DFT results

crystal & symmetry & case & method & remark & result \\
\hline
beta-Si3N4 & P63/m & P on Si's site next to P on Si's site, net spin 1 μB at charge +1 and 0 μB at charge 0, in a metastable form at charge 0 & HSE06 & one charge is never the lowest (negative U); such values missed their lab check & emission width at 0 K (electron capture at charge +1) 0.58 eV; emission width at 0 K (hole capture at charge 0) 0.61 eV \\
MgO (magnesium oxide) & No. 225 & Fe$_\text{i}$ defect, charge +3, 5 unpaired electrons, no free-carrier scattering, 1e20 defects/cm³ & HSE06 (partly with r²SCAN force constants) + T-matrix and Boltzmann transport & the same calculation in r2SCAN missed its lab check on dopants that give free carriers; the defect's scattering is probably a little low; leaves out scattering by the defect's spin or reorientation & lattice thermal conductivity at 200 K 38.7 W/(m K); lattice thermal conductivity at 400 K 24.1 W/(m K); lattice thermal conductivity at 600 K 17.2 W/(m K) \\